With PBEsol, we obtain for the band of the Si-O stretch of OH bonded to Si (mixed with the bend of OH bonded to Si; motion of the slab's own bonds; the higher in wavenumber of 2 such; 2 modes per cell) at the reacting site after the step O-H* + SiMe3(OMe) → O-SiMe2(OMe)* + CH4 on SiO2(101) (α-cristobalite, 4.9 single silanols/nm²) (1.6 nm² cell) (remark: such values missed their lab check in r2SCAN+rVV10; the product may have lower forms) an intensity-weighted ⟨ν̃_harm⟩ of 969 cm-1.